First-principles data

Calculations on the point defect Ti_Ta in TaMoCo6 [P4/mmm, #123] (1-in-4 replacement) with DFT-PBEsol yield a substitution energy of -0.32 eV.

Calculations on Au substituting for Mg in η-MgZn2 [P63/mmc] (1 in 12) with PET-MAD-S 1.6 (machine-learned potential) yield a substitution energy of -0.07 eV.

With DFT-PBE, we obtain for the point defect As_Se in a sheet of SiSSe (1-in-12 replacement) (remark: doubtful) a substitution energy of 1.75 eV.

Calculations on the point defect P_Ge (site 3 of 3) in ordered Ge0.375Si0.625 [P3m1, #156] (1-in-12 replacement) with DFT-PBEsol yield a substitution energy of 0.27 eV.

Calculations on the point defect As_Se in GeSb2SeTe3 [R3m, #160] (at a (0001) biaxial strain of -1.5% (ordered structure's axes), site fraction 1/4) with DFT-r2SCAN (remark: doubtful: it includes the strain energy of another functional's geometry) yield a substitution energy of 0.53 eV.

Calculations on the point defect S_P in ordered GaAs0.75P0.25 [P-43m, #215] (1-in-4 replacement) with PET-MAD-S 1.6+D3(BJ) (machine-learned potential) yield a substitution energy of -0.18 eV.

With DFT-PBEsol, we obtain for the point defect Bi_Ge in Sn2CGe [P3m1, #156] (1-in-9 replacement) (remark: doubtful: it includes the strain energy of another functional's geometry) a substitution energy of 1.16 eV.

Calculations on the point defect Sn_Ga (site 2 of 2) in ordered Ga0.5Al0.5N [P3m1, #156] (1-in-8 replacement) with RPBE (remark: doubtful: it includes the strain energy of another functional's geometry) yield a substitution energy of 3.64 eV.

With PET-MAD-S 1.6 (machine-learned potential), we obtain for S substituting for N in Ga2NAs [R3m] (1 in 7) a substitution energy of -1.47 eV.

Calculations on the point defect F_O in cuprite (copper(I) oxide) (1-in-8 replacement) with rSCAN (remark: doubtful: it includes the strain energy of another functional's geometry) yield a substitution energy of 1.35 eV.

With DFT-PBEsol, we obtain for the point defect Ge_Bi (next to 2 La, 7 Li and 1 Y) in Li6LaYBi4 [P2/m, #10] (1-in-8 replacement) (remark: doubtful: it includes the strain energy of another functional's geometry) a substitution energy of 0.77 eV.

Calculations on the point defect Ni_Al (next to 6 Al and 6 Mg) in MgAl2 [Cmcm, #63] (1-in-24 replacement) with PET-OMat-S (machine-learned potential) yield a substitution energy of -0.89 eV.